Computed values

| Crystal | Symmetry | System | Theory | Remark | Result |
|---|---|---|---|---|---|
| C3N3Ti4V2 | P3m1 | O(N) (site 2 of 3), dopant: O, 11.1% | r²SCAN+rVV10 | - | electronic density of states near the Fermi level (within about 0.4 eV) 0.405 states/eV per atom |
| Au3Ba2Ga4In | P-4m2 | neutral V(Ba), supercell of 30 atoms | PBEsol | - | electronic density of states near the Fermi level (within about 0.4 eV) 0.509 states/eV per atom |
| AlMoN3Zr | I4mm | - | LAK | - | electronic density of states near the Fermi level (within about 0.4 eV) 0.401 states/eV per atom |
| CuI3 | P-1 | neutral O interstitial, 32-atom cell | HSE12s | - | electronic density of states near the Fermi level (within about 0.4 eV) 0.401 states/eV per atom |
| HfTi3Ge2Si6 | C2 | neutral Ge vacancy (10-fold site), 36-atom cell | rev-vdW-DF2 | - | electronic density of states near the Fermi level (within about 0.4 eV) 0.442 states/eV per atom |
| BaGe2NiSn | I4mm | Co(Ni), 1 of 5 replaced | HSE06 | - | electronic density of states near the Fermi level (within about 0.4 eV) 0.332 states/eV per atom |
| MgZrRhZn | F-43m | neutral Rh-on-Zr antisite, 32-atom cell | TASK | - | electronic density of states near the Fermi level (within about 0.4 eV) 0.491 states/eV per atom |
| La4Po3Te | Pm-3m | - | WC | - | electronic density of states near the Fermi level (within about 0.4 eV) 0.791 states/eV per atom |
| Sc5Te3 | P63/mcm | Zr substituting for Sc (8-fold site), 5% Zr | r²SCAN | - | electronic density of states near the Fermi level (within about 0.4 eV) 0.795 states/eV per atom |
| Fe2Si | P-62m | Co substituting for Fe (13-fold site), 1 in 18 | r²SCAN | - | electronic density of states near the Fermi level (within about 0.4 eV) 0.485 states/eV per atom; spin polarization P close to the Fermi level -63.68 %; total magnetic moment per cell 37.44 μ_B; largest atomic spin magnetic moment 2.593 μ_B |
| Al9CuMoW | P312 | neutral V(Al) (site 1 of 4), supercell of 36 atoms | r²SCAN | - | electronic density of states near the Fermi level (within about 0.4 eV) 0.457 states/eV per atom |
| AlS2Sn | R-3m | neutral Al(Sn), supercell of 28 atoms | r²SCAN | - | electronic density of states near the Fermi level (within about 0.4 eV) 0.147 states/eV per atom |
| Mg2Pt3Ga2 | R-3m | - | r²SCAN | - | electronic density of states near the Fermi level (within about 0.4 eV) 0.223 states/eV per atom |
| disilicon carbide | Cm | - | r²SCAN | - | electronic density of states near the Fermi level (within about 0.4 eV) 0.101 states/eV per atom |
| ScRhCu4 | F-43m | - | TM | - | electronic density of states near the Fermi level (within about 0.4 eV) 0.622 states/eV per atom |
| Mg5Y | R32 | neutral Mg(Y), supercell of 24 atoms | MGGAC | - | electronic density of states near the Fermi level (within about 0.4 eV) 0.469 states/eV per atom |
| Nb2W2S5Te3 | Cm | P substituting for S (site 2 of 5), 1 in 10 | rVV10 | doubtful: the cells may differ in a second way, such as a distortion that only some of them made, so their differences needn't come from the stated change | electronic density of states near the Fermi level (within about 0.4 eV) 0.537 states/eV per atom |
| O4TiV | I41md | N(O) (next to 1 Ti and 2 V), 1 of 24 replaced | PBEsol | - | electronic density of states near the Fermi level (within about 0.4 eV) 0.324 states/eV per atom; spin polarization P close to the Fermi level 73.59 %; total magnetic moment per cell 5 μ_B; largest atomic spin magnetic moment 0.795 μ_B |
| BGa2LaRu2 | P4/mmm | Sn(Ga), 1 of 8 replaced | optB88-vdW | - | electronic density of states near the Fermi level (within about 0.4 eV) 0.361 states/eV per atom |
| In2MgO6V | R3 | neutral v(In) (site 2 of 2), supercell of 40 atoms | PBEsol | - | electronic density of states near the Fermi level (within about 0.4 eV) 0.211 states/eV per atom; spin polarization P close to the Fermi level 48.24 %; total magnetic moment per cell 1 μ_B; largest atomic spin magnetic moment 0.549 μ_B |
| CaCuGe2Pt | I-4m2 | Sr(Ca), 1 of 5 replaced | PBEsol | - | electronic density of states near the Fermi level (within about 0.4 eV) 0.444 states/eV per atom |
| eta-N2Ti3 | - | - | HSE06 | - | electronic density of states near the Fermi level (within about 0.4 eV) 0.311 states/eV per atom |
| Rh4Co | C2/m | - | optB88-vdW | - | electronic density of states near the Fermi level (within about 0.4 eV) 1.364 states/eV per atom; spin polarization P close to the Fermi level -6.26 %; largest atomic spin magnetic moment 1.588 μ_B |
| GaPdRhTi | I-4m2 | - | r²SCAN+SOC | doubtful: the average over energy may be far from the value at the Fermi level itself, and can even change the other way | electronic density of states near the Fermi level (within about 0.4 eV) 0.502 states/eV per atom |